Simulation summary

crystal	system	theory	remark	result
interstitial C near SiO2 on the (0001) and (000-1) faces of 4H-SiC	amorphous SiO2 on 4H-SiC(000-1) (C face), interface no. 2, 4.5 Å from the interface into the SiO2, coordinated by 1 O + 1 Si at q = +2 and by 1 O + 2 Si at q = -2	r2SCAN meta-GGA	one site in one model; one charge is only metastable; includes a wider rearrangement of the stack; its rebonding leaves an atom further out short of a bond; involves a charge that breaks a bond of the interface's own; not converged with the cell's size; the same calculation in HSE06 missed its lab check	transition level above valence band of 4H-SiC (-1/-2) 3.32 eV
Si vacancy near the interface of an Al2O3 layer on 4H-SiC(0001)	Al2O3 on Si-face 4H-SiC(0001), interface 1, 3.3 Å deep in the 4H-SiC, site with 4 C neighbours	HISS	one site in one model; a metastable level in HSE06; the defect moves or rebonds away from this site; the same calculation in HSE06 missed its lab check	transition level above valence band of 4H-SiC (+1/0) 2.45 eV; transition level above valence band of 4H-SiC (0/-1) 2.03 eV